DFT results

Ga3SiCN3 [Pm] was studied in r2SCANh, where its calculated band gap equals 3.80 eV. CuAlP2Se6 [R3] was studied in the study of doping limits (r2SCAN+rVV10, against HSE06's band edges), where its n-type Fermi-level limit below EC equals 1.29 eV. Within hybrid DFT (HSE06), GaSe2 [P-1] is found to have a calculated band gap of 1.34 eV. A magnesium interstitial in Y4ZnSi3 [Pmm2] was studied in DFT (r2SCAN) (remark: with one Zn atom pushed out of its site, with the framework broken), where its binding energy of a single interstitial Mg atom equals -2.09 eV. Ag7Ga5 [C2/m] was studied in r2SCAN+rVV10, where its V/N equals 16.6 Å³/atom. Within DFT (r2SCAN), the (112) surface of HfMnAs [Pnma] is found to have a workfunction of 3.98 eV. Within DFT (r2SCAN), Mg4Ag3Al [Im-3m] is found to have a K0 of 67 GPa. Within r2SCAN+U, at the ground state's structure, Rb4Ca3F10 [I4/mmm] is found to have a Eu²⁺ 5d level depth below the CBM (est.) of -0.21 eV. Within hybrid DFT (HSE06), Ruddlesden–Popper Sr3Zr2O7 [Cmc21] is found to have a calculated direct band gap of 5.38 eV. Bi2AsS [R-3m] was studied in r2SCAN+rVV10, where its net magnetization equals 0.00 μB/atom. LiMgPd2 [Fm-3m] was studied in DFT (r2SCAN), where its elastic shear modulus equals 43 GPa and its Young's modulus E equals 113 GPa. Within DFT (r2SCAN), the (0 0 1) face of Ru2Pt3 [I4/mmm] is found to have a surface energy σ of 1.91 J m-2. Within r2SCAN+rVV10, LiCuAl2Te4 [I-4] is found to have a formation enthalpy of -0.60 eV/atom. Within the study of adsorption in HSE06 (starting from r2SCAN's structures), the (0 1 0) face of Li2V2Si5O13 [P-1] is found to have a ΔE_ads(H2O) at the HSE06 level of -0.83 eV, a ΔE_ads(NH3) at the HSE06 level of -0.88 eV and a HSE06-calculated ΔΔE_ads(H2O − NH3) of 0.05 eV. Within r2SCAN+rVV10, B8O [Cm] is found to have an elastic shear modulus of 200 GPa and a Young's modulus E of 460 GPa. Within DFT (PBEsol), the (1 1 0) face of LuScRu2 [Fm-3m] is found to have a workfunction of 4.07 eV. The (21-1) surface of Na3InBi2 [P21/c] was studied in DFT (r2SCAN) (remark: on (21−1), O next to Na, H to Bi and Na), where its r2SCAN H2O* dissociation barrier equals 0.81 eV and its ETS for H2O dissociation in r2SCAN equals -0.002 eV. Th2Al [I4/mcm] was studied in DFT (r2SCAN), where its net magnetization equals 0.00 μB/atom. Within hybrid DFT (HSE06), Er2MoO6 [C2/c] is found to have a formation enthalpy of -3.04 eV/atom. Within DFT (r2SCAN), WSi15C16 [I-43m] is found to have a K0 of 223 GPa. Ca5ZnO6 [C2/m] was studied in hybrid DFT (HSE06), where its calculated direct band gap equals 5.00 eV. Cd4SeS3 [P-43m] was studied in DD-r2SCANH with spin-orbit coupling, where its DD-r2SCANH minimum direct gap minus fundamental gap equals 0.00 eV. Within DFT (r2SCAN), ScNi3Ga2 [P63/mmc] is found to have a net magnetization of 0.00 μB/atom. Within DFT (r2SCAN), the (10-11) face of ZnHfN2 [P3m1] (remark: may be polar) is found to have a surface energy σ of 1.71 J m-2. Within r2SCANh, Bi7ScTi16O44 [P1] is found to have a V/N of 12.1 Å³/atom. Within r2SCAN+rVV10, ordered Ag2Te0.5Se2.5 [P1] is found to have a ρ of 6.70 g/cc, an energy relative to competing phases of 104 meV/atom and a cohesive energy Ec of 2.86 eV/atom. Within r2SCAN+rVV10, the (0 0 1) face of SrWO4 [P21/c] is found to have an ionization potential of 6.45 eV. Within DFT (r2SCAN), the (20-21) surface of W2AlC [P63/mmc] is found to have a surface energy σ of 1.96 J m-2. A neutral Te vacancy in ScSbTe3 [Pnma] was studied in r2SCAN+rVV10, where its total magnetic moment change ΔM upon vacancy formation equals 0.00 μ_B. Within DFT (r2SCAN), ScCuIn2 [I4/mmm] is found to have a V/N of 19.4 Å³/atom. The (3 2 1) face of ErMo2Al4 [I4/mmm] was studied in DFT (r2SCAN), where its surface energy σ equals 2.00 J m-2. ordered Sb2Te1.5Se1.5 [Cm] was studied in r2SCAN+rVV10, where its elastic shear modulus equals 20 GPa and its Young's modulus E equals 50 GPa.